Compound	Case	Functional	Remark	Estimated residual outward kinetic energy of F3Si after escape, for a recoil energy of 7.345 eV [eV]	Estimated residual outward kinetic energy of F3Si after escape, for a recoil energy of 8.175 eV [eV]	Estimated residual outward kinetic energy of F3Si after escape, for a recoil energy of 8.625 eV [eV]	Estimated outward translational energy of the desorbed F atom after a recoil of 9.099 eV [eV]	Estimated outward translational energy of the desorbed F atom after a recoil of 9.73 eV [eV]
Si(100)-(2×1), with one H on each dimer atom, then modified (added HF: 3.4 per nm²)	recoil ejection of F from the surface, kick along the outward normal to the F atom, which has 1 F-Si bond to the surface and is outermost, 1.18 nm² cell at 0 K	r²SCAN molecular dynamics	not checked against measurements	0.34	0.72	0.34	0.12	1.15